{"compound": "In2Ga5P3As4", "space_group": "#160", "method": "SCAN+rVV10", "formation energy [eV per atom]": -0.34}
{"compound": "titanium vanadium indium carbide (TiVInC)", "space_group": "#187", "method": "DFT (LDA)", "formation energy [eV per atom]": -0.63}
{"compound": "CaSb2S4", "space_group": "#166", "method": "HSE06+D3(BJ)", "formation energy [eV per atom]": -0.90}
{"compound": "Cu-In compound Cu3In4", "space_group": "#65", "method": "WC", "remark": "doubtful: it includes the strain energy of another functional's geometry", "formation energy [eV per atom]": 0.06}
{"compound": "vanadium niobium carbide (VNbC2)", "space_group": "#25", "method": "DFT-r2SCAN", "formation energy [eV per atom]": -0.16}
{"compound": "CdZnSeTe", "space_group": "R3m", "method": "DFT (LDA)", "formation energy [eV per atom]": -0.48}
{"compound": "Ni5Al2", "space_group": "R-3m", "method": "RPA@PBEsol", "remark": "doubtful: it includes the strain energy of another functional's geometry", "formation energy [eV per atom]": -0.34}
{"compound": "Ta2SiP3", "space_group": "#115", "method": "DFT-PBEsol", "formation energy [eV per atom]": -0.69}
{"compound": "Rb5LiSOTe", "space_group": "#99", "method": "r2SCAN+D3(BJ)-ATM", "remark": "doubtful: it includes the strain energy of another functional's geometry", "formation energy [eV per atom]": -1.25}
{"compound": "calcium lanthanum oxide (CaLa2O4)", "space_group": "#227", "method": "DFT-PBEsol", "formation energy [eV per atom]": -3.19}
{"compound": "yavapaiite-type BaZrP2O8", "method": "DFT (LDA)", "formation energy [eV per atom]": -3.19}
{"compound": "rubidium tantalum manganese fluoride (Rb2TaMnF6)", "space_group": "#225", "method": "SCAN+rVV10", "formation energy [eV per atom]": -2.62}
{"compound": "scandium iridium gold boride (ScIr2AuB2)", "space_group": "#65", "method": "DFT (LDA)", "remark": "doubtful: it includes the strain energy of another functional's geometry", "formation energy [eV per atom]": -0.36}
{"compound": "La2Ga2TeSe3", "space_group": "Pm", "method": "DFT-r2SCAN", "formation energy [eV per atom]": -1.51}
{"compound": "Cs2PdF6", "space_group": "P-3m1", "method": "DFT-HSE06", "formation energy [eV per atom]": -2.21}
{"compound": "ordered Al0.25In0.75Se2", "space_group": "#8", "method": "PET-OMat-S+D3(BJ) (machine-learned potential)", "formation energy [eV per atom]": -0.43}
{"compound": "InGa3Al2Sb6", "space_group": "Pmm2", "method": "DFT (LDA)", "formation energy [eV per atom]": -0.11}
{"compound": "Mg3Hg3Se4Te2", "space_group": "#156", "method": "r2SCAN+rVV10", "formation energy [eV per atom]": -0.75}
{"compound": "Sc-Pd-Sn compound Sc2Pd3Sn2", "space_group": "#160", "method": "DFT-PBEsol", "formation energy [eV per atom]": -0.90}
{"compound": "cesium strontium iridium hydride (CsSrIrH6)", "space_group": "#216", "method": "RPA@r2SCAN", "formation energy [eV per atom]": -0.45}
{"compound": "MgLaPd2Al", "space_group": "I-4m2", "method": "PET-OMat-S (machine-learned potential)", "formation energy [eV per atom]": -0.74}
{"compound": "silver copper manganese oxide (AgCuMn2O4)", "space_group": "#187", "method": "optB86b-vdW", "remark": "not the ground state; doubtful: it includes the strain energy of another functional's geometry", "formation energy [eV per atom]": -1.27}
{"compound": "indium tin antimonide (InSnSb)", "space_group": "#156", "method": "rev-vdW-DF2", "formation energy [eV per atom]": -0.02}
{"compound": "rock-salt TaC", "measured": "formation enthalpy = -144.1 kJ/mol (298 K)", "method": "DFT-PBEsol", "formation energy [eV per atom]": -0.67}